Computed values

| crystal | space group | system | method | calculated band gap [eV] |
|---|---|---|---|---|
| CdZnSi2SbP3 | P1 | - | PBEsol+D3(BJ) | 0.89 |
| ScGe2NbO8 | I-4m2, No. 119 | constrained to the YGe2NbO8 lattice | DD-RSH-CAM | 5.67 |